When KCa2TaO5 (Immm) is calculated with LDA (remark: doubtful), the harmonic average of the effective mass of holes over crystal directions is 1.808 m_e. We ran r²SCAN on Nb4MoAl (P4/mmm) and found that its formation energy per atom is -0.14 eV per atom. When Bi2O2Se (I4/mmm) (+1% uniaxial strain along [100]) is calculated with PBEsol, the total energy per atom referenced to zero strain is 0.680 meV per atom and the σ (uniaxial, tension positive) is 1.199 GPa. We ran mBJ on ordered Ga0.2Al0.8As (I-4m2) and found that its calculated Eg^dir is 2.173 eV.